Task: estimate the mBEEF result for the (112̄0) face of TaMoN₂ (P3̄m1) (8.6 Å thick) (remark: doubtful: it includes the strain energy of another functional's geometry).
Answer: surface energy σ 2.31 J/m2

Q: What does N12 give for HfZrCoSi2 (I-4m2)?
A: The magnetic moment is 0.18 Bohr magnetons per atom.